DFT results

TaMnCoAl (space group F-43m), -0.75% [110] uniaxial strain; PW91; energy relative to the unstrained cell: 0.741 meV/atom; uniaxial stress, positive in tension: -2.323 GPa
Cd2SSe (space group P3m1), +1% biaxial strain in the (0001) plane; DFT-PBEsol; lattice constant a: 4.257 Å; lattice constant c: 20.48 Å; density: 5.207 g/cm³; mean distance to the nearest neighbour: 2.574 Å; shortest distance from Cd to its first shell of neighbours: 2.530 Å; longest distance from Cd to its first shell of neighbours: 2.644 Å
Al<sub>4</sub>P<sub>2</sub>AsSb (space group Pmm2), +0.5% [100] uniaxial strain; DFT-PBE (remark: doubtful); mean electronic relative permittivity: 9.629; long-wavelength refractive index (mean over directions): 3.103
Fe<sub>3</sub>CoNi<sub>8</sub> (space group P2/m), +1.5% [001] uniaxial strain; EAM (force field); energy relative to the unstrained cell: 1.037 meV/atom; uniaxial stress, positive in tension: 1.993 GPa